DFT results

* reaction 1/2 [Cu(Me-amd)]2(g) → Cu(s) + CH3NCCH2(g) + HCN(g) + 3/2 H2(g), Me-amd: N,N'-dimethylacetamidinate: ωB97M-V with measured sublimation enthalpies (remark: this method missed its lab check) reaction enthalpy ΔH at T = 298 K 2.66 eV
* 4H-SiC, V_Si-As_Si complex, hexagonal and quasi-cubic Si sites, net spin 3 μB at charge 0 and 2 μB at charge -1, metastable configuration at charge -1: HISS (remark: the same atoms are lower as another defect; the spin is unsure) generalized coordinate change ΔQ, charge states 0/-1 0.89 amu^½ Å, maximum displacement of any atom between the q = 0 and q = -1 geometries 0.09 angstrom
* 3C-GaP, V_P-Te_P complex, ground-state structure at each charge state q: r²SCAN (remark: not checked against measurements) relaxation volume of the defect with charge 0 -4.3 Å^3, lowest (most negative or least positive) strain derivative of the formation energy among defect orientations, (001) biaxial tension, q = 0 -62 meV/%, maximum dE_f/dε over defect orientations for biaxial tensile strain in the (001) plane, charge state 0 205 meV/%, lowest slope of formation energy vs. tensile strain among defect orientations, uniaxial stress along [110], charge 0 -50 meV/%, highest slope of formation energy vs. tensile strain among defect orientations, uniaxial stress along [110], charge 0 113 meV/%
* hydroxylated α-cristobalite SiO2(101) (4.9 OH/nm², single silanols), etch step (*CH2)SiF3 + H2O(g) → *CH3 + SiF3(OH)(g) (H2O breaking the last Si-C back bond), 1.63 nm² slab model: r²SCAN+rVV10 (remark: this method missed its lab check on barriers) activation energy E_a with respect to the adsorbed reactant state 1.96 eV, ΔE_TS vs. isolated reactants 1.35 eV, reverse barrier height measured from the adsorbed product state 2.69 eV
* pristine α-Al2O3(1-102), ordered monolayer of the thiol C10H5F17S (R-SH → RS* + H*, R = 1H,1H,2H,2H-perfluorodecyl, H* on a surface anion): rev-vdW-DF2 (remark: this kind of calculation missed its lab check) surface coverage that minimizes the energy per molecule (out of 2.05, 2.74 and 3.08) 2.05 molecules/nm²
* protolytic elimination of HCl from MoClF3 + HF to form MoF4 in the gas phase: ωB97M-V//ωB97X-D3(BJ) (remark: this method missed its lab check on transition metals' reaction enthalpies) Δ_rH(298 K) 12.1 kJ mol⁻¹, ΔG of reaction at 100 °C and 1 bar 12.9 kJ mol⁻¹, ΔG of reaction at 200 °C and 1 bar 13.4 kJ mol⁻¹, ΔG of reaction at 300 °C and 1 bar 13.9 kJ mol⁻¹, ΔG of reaction at 400 °C and 1 bar 14.6 kJ mol⁻¹
* interstitial Ge near the interface of HfO2/SiO2 on Si0.75Ge0.25(001) strained to Si, 0.9 Å into the Si0.75Ge0.25 from interface 4, the lower (001) face of Si0.75Ge0.25 against SiO2, bonded to 3 O at charge +2, bonded to 2 Si at charge -1: TASK (remark: one site in one model; shallow levels aren't counted) charge state with the lowest formation energy at every Fermi level in the Si0.75Ge0.25 gap 0.00 e
* conversion of Al(N(CH3)2)Cl(ad) to AlCl(ad) + N(CH3)2(ad) on the mixed Al/Ru termination of RuAl(110): harmonic transition-state theory on optB88-vdW//rev-vdW-DF2 (remark: the same calculation in rev-vdW-DF2 missed its lab check on barriers) base-10 logarithm of the forward reaction rate constant in s⁻¹ at 200 °C 7.3, base-10 logarithm of the forward reaction rate constant in s⁻¹ at 300 °C 8.2, base-10 logarithm of the forward reaction rate constant in s⁻¹ at 400 °C 8.8, log10(k_rev/s⁻¹) at 300 °C, per site at unit coverages 10.7
* C on Hf's site near the interface of amorphous HfO2 on amorphous InGaZn4O7, 1.2 Å into the amorphous HfO2 from interface 1, at a site bonded to 5 O: r²SCAN (remark: one site in one model; a metastable level in HSE06; includes a wider rearrangement of the stack; the same calculation in HSE06 missed its lab check) +1/0 trap level above the valence band edge of amorphous InGaZn4O7 0.13 eV
* amorphous Ga2O3, Ga atom (bonded to 6 O; 3.18 Å from the defect) at an O vacancy holding one H (charge -1; as H on metal; the missing O was bonded to 3 Ga; nearest metals Ga at 1.7 Å, Ga at 1.7 Å, Ga at 2.0 Å, Ga at 3.3 Å and Ga at 3.3 Å): HSE06 on r²SCAN geometries (remark: such values missed their lab check; a learned potential made the glass; metals trap two of the electrons) ⁷¹Ga QCC (C_Q) 15.9 MHz
* clean Ru(0001) surface, C atom (in C7H9Ru; bonded to H, 2 C and Ru; one of 4 alike) of the adsorbed product of the step Ru(EtCp)2 → Ru(EtCp)* + EtCp*, 0.99 nm⁻² coverage: r²SCAN ΔSCF on r²SCAN+rVV10 geometries (remark: its lab check passed, but had no case like this; the product may have lower forms) C 1s core-level binding energy (CLBE, Fermi-level reference, aligned to one measured peak) 284.39 eV
* protolytic elimination of H2 from SiHCl2OH + H2O to form SiCl2(OH)2 in the gas phase: ωB97X-D3(BJ) ΔS_rxn at 298 K and 1 bar -28.5 J/(mol K), change in zero-point energy on reaction -15.1 kJ mol⁻¹